Simulation summary

compound  space group  functional  remark  E_mix (ref. Sr₃Fe₂SnO₉ and Ba₃Fe₂SnO₉, both P3̄m1) [meV/atom]
SnFe₂SrBa₂O₉  P3̄m1, no. 164  r²SCAN  doubtful: the cell and its end members may not have kept one structure  2.025
BaSr2Fe2SnO9  P-3m1  rSCAN  doubtful: it includes the strain energy of another functional's geometry  6.324